We ran r²SCAN on an O atom (bonded to 2 In and 1 Ga; 3.86 Å from the defect) at an O vacancy holding two H (charge +2; as one H on metal and a hydroxyl; the missing O was bonded to 2 Ga and 1 Zn; nearest metals Ga at 1.8 Å, Ga at 1.9 Å, Zn at 2.5 Å, Zn at 3.9 Å and Ga at 3.9 Å) in amorphous InGaZnO4 (remark: not checked against measurements; a learned potential made the glass; without the cell's charged background, about 0.2 eV higher per unit of positive charge; with the core hole its sign may differ) and found that its initial-state contribution to the O 1s binding energy shift from the average over O atoms in the defect-free film is -0.08 eV and its O 1s BE shift (initial state only, same atom, defective minus pristine) is -0.02 eV.